First-principles data

Calculations on CsCrBi2Sb (#6) with r2SCAN meta-GGA yield a density of 6.33 g/cc, a decomposition energy ΔE_d (compound minus competing phases) of 101 meV/atom, an energy of cohesion of 2.43 eV atom⁻¹ and a total DOS at the Fermi energy of 0.49 per eV per atom. Calculations on Mn2VO6 (#136) with r2SCAN+U yield a density of 4.99 g/cc and a decomposition energy ΔE_d (compound minus competing phases) of 16 meV/atom. With r2SCAN+rVV10, we obtain for CsPaSe3 (#221) a density of 6.01 g/cc, a decomposition energy ΔE_d (compound minus competing phases) of -43 meV/atom and an energy of cohesion of 4.79 eV atom⁻¹. With r2SCAN+rVV10, we obtain for Ba2OsH6 (#225) a density of 6.09 g/cc, a decomposition energy ΔE_d (compound minus competing phases) of -204 meV/atom and an energy of cohesion of 3.66 eV atom⁻¹. With r2SCAN meta-GGA, we obtain for Rb4CoO2F3 (#4) a density of 3.84 g/cc, a decomposition energy ΔE_d (compound minus competing phases) of 80 meV/atom and an energy of cohesion of 3.82 eV atom⁻¹. Calculations on Ca2Be2SiN4 (#4) (NM calculation) with DFT (PBE) yield a density of 3.03 g/cc and an energy of cohesion of 5.12 eV atom⁻¹. Calculations on KI3 (#62) with r2SCAN+rVV10 yield a density of 4.29 g/cc, a decomposition energy ΔE_d (compound minus competing phases) of -14 meV/atom and an energy of cohesion of 2.19 eV atom⁻¹. With r2SCAN meta-GGA, we obtain for Gd2AgAu2 (#107) a density of 12.10 g/cc, a decomposition energy ΔE_d (compound minus competing phases) of 54 meV/atom, an energy of cohesion of 4.22 eV atom⁻¹ and a total DOS at the Fermi energy of 0.50 per eV per atom. With r2SCAN+U, we obtain for Li5Fe3O8 (#5) a density of 3.94 g/cc and a decomposition energy ΔE_d (compound minus competing phases) of 17 meV/atom. Calculations on TlFe2S3 (Cmcm) with r2SCAN meta-GGA yield a density of 5.02 g/cc. In experiments on TlFe2S3 (picotpaulite), the density is 5.23 g/cm³. With r2SCAN+U+rVV10, we obtain for Mn3F8 (#14) a density of 3.67 g/cc and a decomposition energy ΔE_d (compound minus competing phases) of 24 meV/atom. With DFT (PBEsol), we obtain for YFeSi (P4/nmm) a density of 5.59 g/cc and a total DOS at the Fermi energy of 0.93 per eV per atom. Calculations on LiBiNi2O6 (#146) with r2SCAN meta-GGA yield a density of 6.89 g/cc, a decomposition energy ΔE_d (compound minus competing phases) of 95 meV/atom and an energy of cohesion of 4.20 eV atom⁻¹. With HSE06 hybrid DFT, we obtain for Ba3Tm2S6 (#63) a density of 5.11 g/cc and a decomposition energy ΔE_d (compound minus competing phases) of 103 meV/atom. With r2SCAN meta-GGA, we obtain for SrLuCuTe3 (Cmcm) a density of 6.72 g/cc, a decomposition energy ΔE_d (compound minus competing phases) of -10 meV/atom and an energy of cohesion of 4.16 eV atom⁻¹. Calculations on Al5CrO6(OH)6 (#6) with r2SCAN+U yield a density of 3.71 g/cc and a decomposition energy ΔE_d (compound minus competing phases) of 25 meV/atom.